Simulation summary

When Sc2Pd9Pt in P4/mmm is calculated with r2SCAN, the average partial charge on scandium by Bader partitioning is 1.67 e, the average partial charge on palladium by Bader partitioning is -0.34 e and the average partial charge on platinum by Bader partitioning is -0.26 e. We ran r²SCAN+U on elpasolite Br6CeCs2Na and found that its V_zz at the Cs nucleus is 0.00 ×10²¹ V/m², its V_zz at the Na nucleus is 0.00 ×10²¹ V/m², its V_zz at the Ce nucleus is 0.00 ×10²¹ V/m², its V_zz at the Br nucleus is 5.53 ×10²¹ V/m², its η of the EFG at Br is 0.00 and its magnitude of the Br quadrupole coupling constant is 41.3 MHz. When RbKFeCl4 (rubidium potassium iron chloride) in P21, monoclinic is calculated with r²SCAN+U+rVV10, the n(Cl 3p) per atom summed over filled states is 5.7 and the centroid of the occupied Cl 3p PDOS (E_VBM = 0) is -2.54 eV. When NiTa8Se8 (nickel tantalum selenide) in Pnma, orthorhombic is calculated with HSE06, the calculated bandgap is 0.0 eV. When intermetallic Y2Ir2Al in C2/c, monoclinic is calculated with r2SCAN, the elastic tensor component C44 is 32.7 GPa, the elastic tensor component C55 is 40.8 GPa, the elastic tensor component C66 is 38.6 GPa, the elastic tensor component C15 is -20.1 GPa, the elastic tensor component C25 is 11.3 GPa and the elastic tensor component C35 is 0.6 GPa. When NbV6Sn6 in P6/mmm is calculated with r2SCAN, the average spin moment per V atom including induced moments is 0.81 Bohr magnetons. We ran r2SCAN on intermetallic ScAu2Ga in P63/mmc, hexagonal and found that its average partial charge on scandium by Bader partitioning is 1.70 e, its average partial charge on gold by Bader partitioning is -1.07 e and its average partial charge on gallium by Bader partitioning is 0.43 e. When Ag5NpCl12 (silver neptunium chloride) in P-1, triclinic is calculated with r²SCAN+rVV10, the magnetic moment at the Np site is 2.87 Bohr magnetons. When Br2O4Sr3Te in Amm2, orthorhombic is calculated with r²SCAN shifted to the HSE06 gap, the refractive index along the a axis at 589 nm is 1.92, the refractive index n along [010] at λ = 589 nm is 1.92 and the real part of the refractive index for E ∥ c at 589 nm is 1.81. We ran r2SCAN on KNO3 phase IV in Pnma and found that its n(K 3p) per atom summed over filled states is 6.0, its centroid of the occupied K 3p PDOS (E_VBM = 0) is -11.47 eV, its n(N 2p) per atom summed over filled states is 1.8, its centroid of the occupied N 2p PDOS (E_VBM = 0) is -7.67 eV, its n(O 2p) per atom summed over filled states is 4.5 and its centroid of the occupied O 2p PDOS (E_VBM = 0) is -2.98 eV. We ran r2SCAN on La2Pd4ZnAl3 in P-4m2 and found that its magnitude of the Zn quadrupole coupling constant is 12.0 MHz and its highest Zn NQR frequency is 3.61 MHz. When CsLaTiO4 in P21/m is calculated with r2SCAN, the splitting of the top two valence bands is 0.00 eV. When Ba5RhAg2O in Cmc21 is calculated with r2SCAN, the atomic volume is 36 A^3/atom. When NbSbSi in P4/nmm, tetragonal is calculated with r2SCAN, the optical reflectivity R at 450 nm is 56 %, the optical reflectivity R at 550 nm is 49 %, the optical reflectivity R at 633 nm is 47 % and the optical reflectivity R at 650 nm is 48 %. We ran r²SCAN+U on GaTiV2O6 (gallium titanium vanadium oxide) in R3, rhombohedral and found that its antiferromagnetic-to-paramagnetic transition temperature is 61 K, its T_MFA is 124 K, its Θ_CW is 98 K, its spin-wave bandwidth is 59 meV, its largest spin-wave velocity is 1.5 km/s and its lowest spin-wave speed c_min is 1.0 km/s. When intermetallic Y2PdIn3 in Pmm2, orthorhombic is calculated with r2SCAN, the (ρλ)_max (worst transport axis) is 28.7 ×10⁻¹⁶ Ω m² and the transport spin polarization is -3 %. When intermetallic Sc4Pd2Zn5 in P2/m, monoclinic is calculated with r2SCAN, the mean Sc Bader volume is 11.9 Å3, the mean Pd Bader volume is 22.2 Å3 and the mean Zn Bader volume is 21.1 Å3. When Al2FeHf2Ir2Mg in P-4m2, tetragonal is calculated with r2SCAN, the n(Hf 5d) per atom summed over filled states is 3.3, the hafnium 5d band centre (filled states only, Fermi level at zero) is -2.82 eV, the n(Fe 3d) per atom summed over filled states is 6.9, the iron 3d band centre (filled states only, Fermi level at zero) is -1.93 eV, the n(Ir 5d) per atom summed over filled states is 8.0 and the iridium 5d band centre (filled states only, Fermi level at zero) is -3.27 eV. We ran r²SCAN+rVV10 on C8H6ClN3O in P-1 and found that its magnitude of the Cl quadrupole coupling constant is 67.7 MHz and its highest Cl NQR frequency is 33.9 MHz. When La2VPt3Si4 (lanthanum vanadium platinum silicide) in P-4m2, tetragonal is calculated with r2SCAN, the mean La Bader volume is 20.3 Å3, the mean V Bader volume is 12.6 Å3, the mean Pt Bader volume is 24.3 Å3 and the mean Si Bader volume is 14.5 Å3. We ran r2SCAN on AuNiPdZn3Zr3 in P-6, hexagonal (remark: metallic, and in good metals electrons carry most of the heat) and found that its K/G is 2.79, its compressional wave velocity is 4.78 km/s, its transverse speed of sound is 2.35 km/s, its average sound velocity is 2.64 km/s, its Θ_D is 306 K and its κ_min is 0.80 W/m·K. When Ag2Zn2F7 (silver zinc fluoride) in P-1, triclinic is calculated with r2SCAN, the calculated bandgap is 0.3 eV. We ran r2SCAN on CCr2PZr in Cmcm, orthorhombic and found that its V_zz at the Zr nucleus is 4.10 ×10²¹ V/m², its η of the EFG at Zr is 0.05, its magnitude of the Zr quadrupole coupling constant is 17.4 MHz, its highest Zr NQR frequency is 5.23 MHz, its V_zz at the Cr nucleus is -2.64 ×10²¹ V/m² and its η of the EFG at Cr is 0.54. We ran r2SCAN on GeRhTe in P21, monoclinic and found that its average partial charge on rhodium by Bader partitioning is -0.40 e, its average partial charge on germanium by Bader partitioning is 0.37 e and its average partial charge on tellurium by Bader partitioning is 0.03 e. When Y4GaSiN in Cmcm is calculated with r2SCAN, the ε_2^inter(0.5 eV) is 24, the ε_2^inter(0.75 eV) is 27, the ε_2^inter(1 eV) is 27, the ε_2^inter(1.25 eV) is 22, the ε_2^inter(1.5 eV) is 22 and the ε_2^inter(2 eV) is 14. When Ba8I4NP3 in R-3m, rhombohedral is calculated with r²SCAN+rVV10, the n(Ba 5p) per atom summed over filled states is 6.0, the centroid of the occupied Ba 5p PDOS (E_VBM = 0) is -12.83 eV, the n(P 3p) per atom summed over filled states is 4.9, the centroid of the occupied P 3p PDOS (E_VBM = 0) is -0.49 eV, the n(N 2p) per atom summed over filled states is 4.8 and the centroid of the occupied N 2p PDOS (E_VBM = 0) is -0.21 eV. We ran r2SCAN on EuPd2(SO4)4 in C2/m and found that its n(S 3p) per atom summed over filled states is 1.2, its sulfur 3p band centre (filled states only, Fermi level at zero) is -6.91 eV, its n(O 2p) per atom summed over filled states is 4.8 and its oxygen 2p band centre (filled states only, Fermi level at zero) is -3.71 eV. When As4Ca2GeNa4 in Cc, monoclinic is calculated with r²SCAN+rVV10, the E_above_hull is 0.0 meV/atom, the atomisation energy per atom is 3.10 eV atom⁻¹ and the ρ is 3.32 g/cm3. We ran r2SCAN on intermetallic Ca2Rh4InSn3 in P-4m2, tetragonal and found that its bulk modulus B_0 is 104 GPa. When TlNp2Br8 (thallium neptunium bromide) in P-1, triclinic is calculated with r²SCAN+U, the n(Tl 6s) per atom summed over filled states is 2.0, the thallium 6s band centre (filled states only, Fermi level at zero) is -3.84 eV, the n(Tl 6p) per atom summed over filled states is 0.7, the n(Np 6d) per atom summed over filled states is 1.9, the n(Np 5f) per atom summed over filled states is 4.0 and the neptunium 5f band centre (filled states only, Fermi level at zero) is -1.11 eV. When Zr2Pt9Sb (zirconium platinum antimonide) in P4/mmm, tetragonal is calculated with r2SCAN, the average imaginary part of the interband relative permittivity (800–2500 nm) is 26. We ran r2SCAN on intermetallic TaAl in P21/m, monoclinic and found that its average imaginary part of the interband relative permittivity (800–2500 nm) is 29.